Simulation summary

compound, symmetry, method, remark, result
rhombohedral RbU(BO₃)₂, "R3̄, #148", r2SCAN+U, -, me* in the ab plane 1.6 mₑ; electron effective mass along c 9.1 mₑ
monoclinic Mg-Ir-Pt compound Mg₈IrPt₂, "C2/m, #12", r²SCAN, -, interband ε2 at 0.5 eV 79; interband ε2 at 0.75 eV 41; interband ε2 at 1 eV 36; interband ε2 at 1.25 eV 33; interband ε2 at 1.5 eV 22; interband ε2 at 2 eV 12
KCuThSeS2, Cmcm, HSE06, -, calculated Eg 2.76 eV
tetragonal ordered NiIn₀.₂Al₀.₈, "P4/mmm, #123", r²SCAN, -, real part of the dielectric function at 633 nm 2.6; Im(ε) at 633 nm 7.8
Pb2CuUS5, Cmc21, r²SCAN, -, mean atomic volume 23.9 Å3/atom
tetragonal Cr-Be compound CrBe₁₂, "I4/mmm, #139", r²SCAN, -, worst-axis resistivity scaling figure of merit ρ0 × λ 20.1 ×10⁻¹⁶ Ω m²; spin polarization P of the electric current -41 %
monoclinic Sc-Pd-Au compound ScPdAu₄, "C2/m, #12", r²SCAN, -, modulus of the palladium nuclear quadrupole coupling e²Qq/h 227 MHz; highest nuclear quadrupole resonance frequency of palladium 67.9 MHz
cubic SrCaFeSnO₆, "F4̄3m, #216", HSE06, -, largest magnitude of the magnetisation integrated over one Fe-centred atomic sphere 3.56 μB
orthorhombic Ba₂CuTeS₅, "Cmc2₁, #36", r2SCAN+rVV10, -, electron effective mass 1.50 mₑ
trigonal cesium rubidium iodide (CsRb₂I₃), "P3̄m1, #164", r2SCAN+rVV10, -, average volume of cesium atoms by Bader partitioning 42.0 Å3; average volume of rubidium atoms by Bader partitioning 31.1 Å3; average volume of iodine atoms by Bader partitioning 64.4 Å3
ZrTaB4, P6/mmm, r²SCAN, "metallic, and in good metals electrons carry most of the heat", Pugh ratio (K/G) 1.21; speed of longitudinal sound waves 8.04 km s⁻¹; vt 5.04 km s⁻¹; average sound velocity 5.55 km s⁻¹; ΘD 776 K; minimum lattice thermal conductivity 2.2 W/(m·K)
phase III Na₂SO₄, -, r²SCAN, -, sulfur 3p occupation number per atom 1.2; VBM-referenced center of mass of the occupied S 3p partial DOS -6.00 eV; oxygen 2p occupation number per atom 5.0; VBM-referenced center of mass of the occupied O 2p partial DOS -2.66 eV
filled beta-Mn-type Mo₃Re₂C, -, r²SCAN, -, dNN(Mo–C) 2.16 Å; first-neighbor distance r(Re–Re) 2.56 Å
orthorhombic Na₅NbS₄Cl₂, "Amm2, #38", r2SCAN+rVV10, -, mean atomic volume 24.9 Å3/atom
tetragonal Sc-Hf-Ga compound Sc₂HfGa₂, "P4/mbm, #127", r²SCAN, -, Fermi-level DOS including spin-orbit effects 0.85 per eV per atom
Mg6AgZn2, P-3m1, r²SCAN, -, formation energy per atom -0.05 eV/atom
orthorhombic Ca-Mg-Al compound CaMg₇Al₅, "Imm2, #44", r²SCAN, -, mean atomic volume 20.9 Å3/atom
monoclinic La-Ag-Al compound La₂AgAl₂, "C2/m, #12", r²SCAN, -, ħω_p 2.38 eV; root-mean-square Fermi velocity 2.77 ×10⁵ m/s; ρλ 26.6 ×10⁻¹⁶ Ω m²; lowest plasma frequency ωp 2.23 eV; maximum Drude plasma frequency 2.61 eV; best-axis ρλ 21.7 ×10⁻¹⁶ Ω m²
KP, P212121, r2SCAN+rVV10, -, "hole mass along the a-axis 0.51 mₑ; b-axis hole mass mh,b 3.7 mₑ; mh* along c 3.8 mₑ"
triclinic C₅H₁₃N₃O₃, "P1̄, #2", r2SCAN+rVV10, -, carbon 2p occupation number per atom 2.9; VBM-referenced center of mass of the occupied C 2p partial DOS -4.08 eV; hydrogen 1s occupation number per atom 0.7; VBM-referenced center of mass of the occupied H 1s partial DOS -5.06 eV; oxygen 2p occupation number per atom 4.5; VBM-referenced center of mass of the occupied O 2p partial DOS -2.87 eV
hexagonal CsNpO₂(CO₃), "P6₃/mmc, #194", r²SCAN, -, effective mass of holes in the a–b plane 37 mₑ
Cu2CrTe4, I-42m, r2SCAN+rVV10, -, Fermi-level DOS including spin-orbit effects 0.40 per eV per atom
orthorhombic Fr-Au-Sn compound FrAuSn₂, "Cmcm, #63", r²SCAN, -, interband ε2 at 3 eV 14; interband ε2 at 5 eV 4.0
tetragonal KIrCl₂F₄, "P4₂/mcm, #132", r2SCAN shifted to the HSE06 gap, -, n∞ 1.84; electronic part of the relative permittivity (εel) 3.38; n(589 nm) 2.11; birefringence in the long-wavelength limit 0.269; birefringence (λ = 589 nm) 0.588; direct optical absorption onset E_onset at 1 μm⁻¹ 2.29 eV